InAuTi4C2 (space group P-6m2) was studied in PET-OMat-S (machine-learned potential), where its Hill shear modulus equals 74.78 GPa, its polycrystalline Young's modulus (Hill) equals 189.6 GPa, its C11 equals 252.6 GPa, its C12 equals 79.28 GPa, its C13 equals 77.52 GPa and its C33 equals 249.8 GPa.
Sb substituting for Si (site 1 of 2) in MoSi7C8 (space group I-4m2) (1 in 14) was studied in LDA (remark: doubtful: it includes the strain energy of another functional's geometry), where its substitution energy E_sub equals 3.91 eV.
Within HSE06, Zn substituting for Al in ScRhGaAl4 (space group P4/mmm) (1 in 16) is found to have a DOS near E_F (about ±0.4 eV) of 0.223 states/eV per atom.
W_Hf in V2Ti2HfN5 (space group I4/mmm) (substitution level 1/5) was studied in HSE06 (remark: doubtful: the cells may differ in a second way, such as a distortion that only some of them made, so their differences needn't come from the stated change), where its DOS near E_F (about ±0.4 eV) equals 0.245 states/eV per atom.
Al3PtTi2 (space group Cmmm) was studied in PBEsol, where its volume per atom equals 15.2 Å³/atom.
Cu3PS4 (space group I-42m) was studied in r2SCAN, where its strong-absorption onset (α = 10 μm⁻¹) equals 1.920 eV, its reflectance R at λ = 589 nm equals 34.08 %, its 589 nm refractive index equals 3.474, its k (589 nm) equals 1.030, its 193 nm refractive index equals 2.265 and its k (193 nm) equals 1.417.
Within LDA, SrCa4Bi2O2 (space group Pmm2) (remark: doubtful: it includes the strain energy of another functional's geometry) is found to have an E_form of -1.95 eV atom⁻¹.
Tl_i^{0} in Tl3SCl (space group C2/m) (30-atom host supercell, chemical potentials taken from the elemental phases) was studied in rVV10, where its defect formation energy equals 0.70 eV.
Within r2SCAN+rVV10, a neutral Cd vacancy (site 1 of 2) in CdZnS2 (space group Cm) (32-atom cell) (remark: doubtful: the moment doesn't fit the electron count, so bands are partly filled on this k-mesh) is found to have a M_tot per cell of 1.785 μ_B and a max. atomic spin moment m_s of 0.227 μ_B.
Zn2EuGe2 (space group I4/mmm) was studied in PET-OMat-S (machine-learned potential), where its volume per atom equals 20.2 Å³/atom.
MnCa2I6 (space group P-31m) was studied in rVV10, where its calculated band gap E_g equals 1.69 eV.
Within r2SCAN, Cd2Si2AsP3 (space group C2) is found to have an E_form of -0.27 eV atom⁻¹.
Within HSE06, C_i^{0} in Sn3La4 (space group I-43d) (supercell size: 28 atoms, chemical potential limit: Sn-rich) (remark: doubtful: it includes the strain energy of another functional's geometry) is found to have a defect formation energy of 1.91 eV.
Within PBEsol, a (100) slab of Zn2Pd2Zr (thickness ≈ 11 Å, indices referred to the ordered cell, Ni substituted for the outermost Pd) is found to have a vacuum work function of 4.49 eV.
Mo10W (space group C2/m) was studied in MACE-MPA-0 (machine-learned potential), where its Hill shear modulus equals 114.2 GPa, its polycrystalline Young's modulus (Hill) equals 305.4 GPa, its Poisson's ratio ν_H in the Hill approximation equals 0.338, its longitudinal wave velocity of the polycrystalline aggregate equals 6.511 km/s, its isotropic aggregate V_S equals 3.221 km/s and its Debye characteristic temperature from elastic data equals 430.0 K.
Ru2Sc3Mg (space group P4/mmm) was studied in r2SCAN+rVV10, where its DOS near E_F (about ±0.4 eV) equals 0.547 states/eV per atom.